Calculated properties

Compound  Symmetry  System  Functional  Remark  Result
MgZn₅Se₂Te₄  P3m1, No. 156  -  TASK  -  computed lowest direct band-gap energy E_dir 2.079 eV
ZnInPS  R3m, No. 160  -  N12  -  lowest optical phonon frequency at Γ (imaginary shown as negative) 64.58 1/cm
MgMnTeO₆  P312, No. 149  pressurized to 8 GPa  LDA  not the ground state  volume per atom 9.8 A^3/atom
Lu6Zn4CdSi  Cmmm  -  PBEsol  -  lowest optical phonon frequency at Γ (imaginary shown as negative) 46.77 1/cm